We ran G0W0 from r2SCAN, with spin-orbit coupling where it matters, at 300 K on NbNaSe2 (P6_3/mmc, no. 194) and found that its G0W0 electron density-of-states effective mass is 2.18 m₀. When Sc2NaAsS2 (R3m, no. 160) (start: r²SCAN, carriers: electrons) is calculated with G0W0 from r2SCAN, with spin-orbit coupling where it matters, at 300 K, the G0W0 electron density-of-states effective mass is 2.04 m₀. When Ga2ZnGeAs4 (I-42m, no. 121) (start: r²SCAN, carriers: electrons) is calculated with G0W0 from r2SCAN, with spin-orbit coupling where it matters, at 300 K, the G0W0 electron density-of-states effective mass is 0.08 m₀. When ZrSe2 (R-3m, no. 166) is calculated with G0W0 from r2SCAN, with spin-orbit coupling where it matters, at 300 K, the G0W0 electron density-of-states effective mass is 1.25 m₀. When Ta5Bi3K8O24 (C2/m, no. 12) is calculated with G0W0 from r2SCAN, with spin-orbit coupling where it matters, at 300 K, the G0W0 electron density-of-states effective mass is 0.58 m₀. We ran G0W0 from r2SCAN, with spin-orbit coupling where it matters, at 300 K on NbKSe2 (P6_3/mmc, no. 194) and found that its G0W0 electron density-of-states effective mass is 3.36 m₀. We ran G0W0 from r2SCAN, with spin-orbit coupling where it matters, at 300 K on WYB4 (Pbam, no. 55) (start: r²SCAN, carriers: electrons) and found that its G0W0 electron density-of-states effective mass is 1.53 m₀. When CdLi4P2 (Cc, no. 9) is calculated with G0W0 from r2SCAN, with spin-orbit coupling where it matters, at 300 K, the G0W0 electron density-of-states effective mass is 0.42 m₀. When BeLiP (Pnma, no. 62) (start: r²SCAN, carriers: electrons) is calculated with G0W0 from r2SCAN, with spin-orbit coupling where it matters, at 300 K, the G0W0 electron density-of-states effective mass is 2.40 m₀.